First-principles data

Formula & Symmetry & Theory & Mean distance from the Cd site to its 12 nearest neighbours [Å] \\
\hline
ordered CdGa$_{0.5}$Al$_{0.5}$ & C2/m, #12 & r2SCAN & 3.040 \\